Calculated properties

Q: What does PET-MAD-S 1.6 (machine-learned potential) give for a substitutional Pb impurity at the Sn site (Pb_Sn) in chalcopyrite ZnSnAs₂ (space group #122) (1 out of 8)?
A: The substitution energy is 0.57 eV.

Q: What does HSEsol give for the (110) surface of Fe6CoPt2Ni (space group P4mm) (7.7 Å film)?
A: The net moment is 2.23 μB/atom.

Task: estimate the r²SCAN result for a neutral vacant F site (Va_F) (3-fold site) in Cs₂SbOF₅ (space group #107) (supercell of 36 atoms).
Answer: net spin moment of the cell 1 μB and largest spin moment on one atom 0.314 μB

Task: estimate the r2SCAN+D3(BJ)-ATM result for neutral O at an interstitial site (Oᵢ) in LiBaInCl₆ (space group #149) (27 atoms per supercell, pure elements as reference).
Answer: defect formation energy 0.77 eV

Task: estimate the r²SCAN result for the (100) surface of BaLaNiRuO6 (space group I-4) (11.1 Å film).
Answer: electron affinity 4.60 eV

Q: What does r2SCAN+D3(BJ)-ATM give for the (112̄0) Sn₃P₄ surface (space group #166) (slab thickness = 4.1 Å) (remark: doubtful)?
A: The density of states within about 0.2 eV of the Fermi level is 0.353 states/eV per atom.

Task: estimate the PET-OMat-S (machine-learned potential) result for the (110) Ti₃TaCoAl₅ surface (space group #99) (slab thickness = 5.9 Å).
Answer: surface energy 1.75 J/m2

Task: estimate the PBEsol result for In substituting for Zn (site 3 of 3) in Ba4PdZn3 (space group Pmm2) (1 in 12).
Answer: substitution energy -0.46 eV